formula  space group  case  theory  remark  result
VCrRh₆  No. 123  -  r²SCAN  -  theoretical density 11.08 g/cm3; energy relative to competing phases 16 meV/atom; crystal binding energy relative to isolated atoms 5.37 eV/atom; Fermi-level density of states 0.82 per eV per atom
Sr₂MnSbO₆  No. 87  -  r²SCAN+U+rVV10  -  highest magnetic moment on any atom 3.33 μB; saturation magnetization 0.38 T; ferromagnetic stabilization energy relative to the lowest competing magnetic order 8 meV per magnetic atom
LuSbO₄  No. 13  -  r²SCANh  -  mean atomic volume 12.3 A^3/atom
FeB3  C2/m  -  r²SCAN  the magnetic order is undecided  highest magnetic moment on any atom 0.69 μB; saturation magnetization 0.00 T; unsigned degree of spin polarisation at EF 0.0 %; ferromagnetic stabilization energy relative to the lowest competing magnetic order -3 meV per magnetic atom
ordered Ga₀.₅Al₁.₅O₃  No. 146  -  AFQMC on the volume (against r²SCAN)  -  auxiliary-field quantum Monte Carlo correction to the volume 0.8 %
V₂Mn₂Fe  No. 129  -  r²SCAN  -  net magnetic moment μ 0.89 μB per atom
RbHg₂Br₅  No. 140  spin-restricted  r²SCAN+rVV10  -  mean atomic volume 34.8 A^3/atom
RbCuO  No. 139  -  r²SCAN+rVV10  -  computed bandgap energy 1.49 eV
LaPtSn  No. 187  -  r²SCAN  -  rigidity modulus 27 GPa; Young modulus 74 GPa
Cs2InBi  I41cd  -  HSE06  -  computed bandgap energy 0.81 eV
CsAgCl₂  No. 119  -  the Bethe-Salpeter equation (on r²SCAN's bands)  -  BSE binding energy of the lowest singlet exciton 0.977 eV; splitting between the lowest singlet and the lowest bright exciton 0.000 meV; energy spacing from the lowest singlet exciton (S1) to the first nondark one 0.000 meV; total oscillator strength f_tot of the first bright exciton 1.55 per nm³; oscillator strength f of the lowest-energy bright exciton, maximized over light polarization 2.3 per nm³; exciton singlet–triplet splitting 272.5 meV
NaH₂BS₃O₁₂  No. 1  -  r²SCAN+rVV10  -  mean atomic volume 11.5 A^3/atom
KCu₂S₂  No. 139  -  r²SCAN+rVV10  -  theoretical density 4.09 g/cm3; energy relative to competing phases -22 meV/atom; crystal binding energy relative to isolated atoms 3.77 eV/atom; Fermi-level density of states 0.58 per eV per atom
RbCr2SbSe2  P-6m2  -  r²SCAN+rVV10  -  formation energy per atom -0.75 eV/atom
KSnBr₅  No. 155  -  HSE06  -  computed minimum direct band gap 3.09 eV
Lu3Pt5Be2Al4  Immm  -  r²SCAN  -  computed bandgap energy 0.00 eV
RbCdSb  No. 187  -  HSEsol  -  computed bandgap energy 0.60 eV
RbLi₄AlO₄  No. 20  -  r²SCAN  -  net magnetic moment μ 0.00 μB per atom
CoVO3  Cmcm  -  r²SCAN+U  -  theoretical density 3.72 g/cm3; energy relative to competing phases 44 meV/atom
SbPO₂Cl₆  No. 12  -  r²SCAN+D4  -  net magnetic moment μ 0.00 μB per atom
Ba₂CaF₆  No. 189  -  r²SCAN  -  net magnetic moment μ 0.00 μB per atom
Cs7Co5I21  F-43m  -  r²SCAN+rVV10  -  theoretical density 4.83 g/cm3; energy relative to competing phases 113 meV/atom; crystal binding energy relative to isolated atoms 2.64 eV/atom
Zr₃Sb  No. 223  -  PBE  -  rigidity modulus 34 GPa; Young modulus 93 GPa
LiCu2Al  Fm-3m  -  r²SCAN  -  mean atomic volume 12.4 A^3/atom